Computed values

Tl4H3F (space group I4/mmm) by PBEsol (remark: without LO-TO splitting) -> highest zone-center phonon frequency 363 cm⁻¹
Nb3CrC4 (space group Pm-3m), ε_biax = -2% in the (001) plane by r2SCAN -> net magnetic moment 0.28 μB per atom
NbPt6Ga (space group P4/mmm) by PBEsol (remark: without LO-TO splitting) -> highest zone-center phonon frequency 217 cm⁻¹
Gd3ScO (space group Pm-3m), P = 1.5 GPa by PBEsol (remark: not the ground state) -> volume 22.0 Å³ per atom
indium selenoiodide (space group C2/m) by DD-RSH-CAM -> calculated band gap 2.45 eV
KNaSbH (space group P3m1) by r2SCAN -> static dielectric constant 11.4
ordered AlP0.25As0.5Sb0.25 (space group I-42m), uniaxial ε_[100] = +3%, ε_⊥ = 0 by HSE06 -> calculated band gap 1.76 eV
RbCsGaF5 (space group Pmmm) by HSE06 -> calculated band gap 7.85 eV
ordered Cs0.5Na0.5SnCl3 (space group R3) by PBEsol -> hole mass (harmonic mean over directions) 0.516 m_e, elastic constant C11 16.23 GPa, elastic constant C12 12.87 GPa, elastic constant C13 11.37 GPa, elastic constant C33 15.69 GPa
ScYAl2N4 (space group P2/m), on the lattice of ScInAl2N4 by mBJ -> calculated smallest direct gap 1.538 eV
LiLaSTe (space group P3m1) by PBEsol -> elastic constant C13 24.21 GPa, elastic constant C33 41.95 GPa, elastic constant C44 9.21 GPa, Poisson's ratio (Hill average) 0.329, longitudinal speed of sound in a polycrystal 3.537 km/s, transverse speed of sound in a polycrystal 1.785 km/s
NaGeP (space group P6_3mc) by v2-sregTM -> mean electron effective mass 0.28 electron masses
BaCaSn (space group Pnma) by HSE06 -> lattice constant a 8.892 Å, lattice constant b 5.317 Å, lattice constant c 9.735 Å, density 4.274 g/cm³, mean distance to the nearest neighbour 3.380 Å, mean distance from Ba to its 16 nearest neighbours 4.115 Å
In2SSe2 (space group I41md) by r2SCAN -> mean electron effective mass 0.24 electron masses
MgAcSnBr (space group R-3m) by RS-DDH -> calculated smallest direct gap 1.496 eV
ZrOsSi (space group P-62m) by SevenNet-l3i5 (machine-learned potential) (remark: without LO-TO splitting) -> highest zone-center phonon frequency 347 cm⁻¹